DFT results

Si(100)-2×1 surface saturated with H–Si–Si–NH2 dimers, all oriented the same way within a row, C atom (bonded to 3 H and C; one of 3 alike) of intact adsorbed GaEt3, surface coverage 0.85 nm⁻² / PBEsol ΔSCF on r2SCAN+rVV10 geometries (remark: not checked against measurements) / ΔBE(C 1s) vs. C bonded to 3 H and C in GaEt3(g) -1.87 eV
hydroxylated (0001) surface of α-Al2O3 with a bridging OH density of 15.3 nm⁻², C atom (in a molecule with no bond to the surface; bonded to O and Co; one of 6 alike) of intact adsorbed dicobalt hexacarbonyl tert-butylacetylene, surface coverage 0.73 nm⁻² / PBEsol ΔSCF on r2SCAN+rVV10 geometries (remark: not checked against measurements; less sure, as electrons probably drifted into a level that the hole pulls down) / core-level C 1s binding-energy shift (relative to C bonded to O and Co in gaseous CCTBA, a mean over 6 such atoms) -0.96 eV
SiO2(101) (α-cristobalite, 4.9 NH2 nm⁻²), C atom (in C6H18N3Sn; bonded to 3 H and N; one of 6 alike) of the adsorbed product of the step N-H* + Sn(NMe2)4 → N-Sn(NMe2)3* + HNMe2, surface coverage 0.61 nm⁻² / PBEsol ΔSCF on r2SCAN+rVV10 geometries (remark: not checked against measurements; one of several forms of this termination; the surface is metastable, as it has a lower form; the product may have lower forms) / C 1s core-electron binding energy shift (ΔCEBE) relative to C attached to 3 H and one N in gaseous Sn(N(CH3)2)4 -0.82 eV
hydroxylated anatase TiO2(001) slab with 4.7 terminally bound OH per nm² of surface, C atom (in C9H24N3Ti; bonded to 3 H and N; one of 3 alike) of the adsorbed product of the step O-H* + Ti(NEtMe)4 → O-Ti(NEtMe)3* + HNEtMe, surface coverage 0.78 nm⁻² / PBEsol ΔSCF on r2SCAN+rVV10 geometries (remark: not checked against measurements; the real surface's full reconstruction is left out; the product may have lower forms) / core-level C 1s binding-energy shift (relative to C bonded to 3 H and N in gaseous Ti(NEtMe)4, a mean over 4 such atoms) -0.32 eV